{"compound": "a shorted capacitor of polar (Pca21) Hf0.5Zr0.5O2 (001) between Ta-ended TaN(111) electrodes", "system": "8 cation planes thick, ordered alloy, rock-salt TaN strained to fit the film, abrupt single-domain model, polarization counted from cubic fluorite, with 1/2 O removed for each outermost cation at its top interface, polarized away from the top interface, at the interface that the polarization points away from", "method": "r²SCAN+rVV10", "remark": "not checked against measurements; an electrode reconstructed", "number of contacts per unit area between film O and electrode Ta atoms [per nm²]": 11.4, "smallest interatomic separation between film-side O and electrode-side Ta [angstrom]": 2.12, "average O–Ta contact length (O in the film, Ta in the electrode) [angstrom]": 2.18, "number of contacts per unit area between film Hf and electrode Ta atoms [per nm²]": 13.9, "smallest interatomic separation between film-side Hf and electrode-side Ta [angstrom]": 2.94, "average Hf–Ta contact length (Hf in the film, Ta in the electrode) [angstrom]": 3.40}